* tetragonal ordered ScSe0.8S0.2 in No. 87: PET-MAD-S 1.6 (machine-learned potential) shear modulus (VRH average) 46.32 GPa, aggregate Young's modulus Y (VRH) 118.3 GPa, single-crystal elastic constant C11 180.9 GPa, single-crystal elastic constant C12 52.06 GPa, single-crystal elastic constant C13 30.06 GPa, single-crystal elastic constant C33 211.2 GPa
* Pb2SSe in Cm: MACE-MPA-0 (machine-learned potential) incompressibility 41 GPa